formula, space group, functional, remark, mixing energy relative to Na2CO3 and Ag2CO3 in the P63/mmc structure [meV/atom]
hexagonal AgNa3C2O6, "P-6m2, #187", RPBE, doubtful: it includes the strain energy of another functional's geometry, -7.198
NaAgCO3, P63/mmc, MACE-MPA-0+D3(BJ) (machine-learned potential), doubtful: the cell and its end members may not have kept one structure, -23.47